First-principles data

Ge7Si in No. 31 by r²SCAN => formation energy per atom 0.02 eV atom⁻¹
Bi2SbTe3 in No. 156 by PET-MAD-S 1.6 (machine-learned potential) (remark: doubtful: it includes the strain energy of another functional's geometry) => formation energy per atom -0.19 eV atom⁻¹
hexagonal barium zirconium selenide in No. 194 by PW91 (remark: doubtful: it includes the strain energy of another functional's geometry) => formation energy per atom -1.64 eV atom⁻¹
InLu3O6 in Pm by rSCAN (remark: doubtful: it includes the strain energy of another functional's geometry) => formation energy per atom -3.26 eV atom⁻¹
NiFe in No. 166 by PBEsol => formation energy per atom 0.01 eV atom⁻¹
Y3Si6N11 in No. 100 by PBEsol => formation energy per atom -1.48 eV atom⁻¹
Pt2NiSi6 in No. 164 by LDA => formation energy per atom -0.46 eV atom⁻¹
CoCu in No. 10 by SevenNet-l3i5 (machine-learned potential) => formation energy per atom 0.10 eV atom⁻¹